Simulation summary

According to PBEsol, H_i^{0} in La-Ir compound La2Ir in P-3m1, no. 164 (27-atom supercell) has a density of states within about 0.4 eV of the Fermi level of 0.810 states/eV per atom.

According to PET-MAD-S 1.6 (machine-learned potential), Te_Se^{0} (site 1 of 3) in Pt3SSe3Te2 in Cm, no. 8 (27 atoms per supercell, pure elements as reference) (remark: doubtful: it includes the strain energy of another functional's geometry) has a formation energy of 0.35 eV.

According to HSE06, a thin film exposing the (311) face of Li2O (dilithium oxide) (thickness: approx. 14 Å) has a calculated band gap of 3.90 eV.

According to HSE06+D3(BJ), an isolated sheet of Hf2TaSe6 (hafnium tantalum selenide) in R-3, no. 148 (1-layer) (remark: doubtful: it includes the strain energy of another functional's geometry) has a formation energy of -1.10 eV/atom.